Calculated properties

Ta located at the Σ7 (0001) twist grain boundary of hcp Ru, solute on the Ru site 1.1 Å away from the interface plane, boundary area of 1.33 nm² per solute atom by r2SCAN (remark: this method missed its lab check) => E_seg relative to a substitutional site in bulk Ru (negative if bound) -0.32 eV